Computed values

ZrRuPo [No. 216]
functional: DFT-r2SCAN
net magnetic moment μ: 0.00 μ_B/atom

ZnGaON [No. 156], temperature: 300, grain: 20
functional: DFT-r2SCAN
lattice thermal conductivity along the c axis at 300 K (BTE, r2SCAN): 61.27 W/(m·K)

MnGeO4 [No. 65]
functional: DFT-r2SCAN
formation energy per atom: -1.91 eV atom⁻¹

ZrTi3 [Pmmn], (210) surface
functional: DFT-r2SCAN
E_vac − E_F: 3.61 eV

YInSn2 (111) [No. 123]
functional: DFT-PBEsol
E_vac − E_F: 3.93 eV

Sr4TaO6 [No. 140]
functional: DFT-r2SCAN
shear modulus μ: 63 GPa
E: 157 GPa

TlV3O9 [No. 12]
functional: r2SCAN+rVV10
calculated bandgap energy: 2.14 eV

SiTe2 [No. 43]
functional: DFT-r2SCAN
calculated bandgap energy: 1.38 eV